DFT results

short-circuited Au(001)/PbTiO$_{3}$(001)/Au(001) capacitor with a tetragonal P4mm film, 17 cation planes thick, ending in PbO, fcc Au strained to fit the film, abrupt single-domain model, at the interface that the polarization points away from; r2SCAN+rVV10 (remark: not checked against measurements; the electrode is strained by up to 5.7%); density of atomic contacts across the interface between film-side O and electrode-side Au 6.6 per nm²; minimum distance between O in the film and Au in the electrode 2.17 angstrom; average O(film)–Au(electrode) bond length 2.17 angstrom; density of atomic contacts across the interface between film-side Pb and electrode-side Au 6.6 per nm²; minimum distance between Pb in the film and Au in the electrode 2.85 angstrom; average Pb(film)–Au(electrode) bond length 2.85 angstrom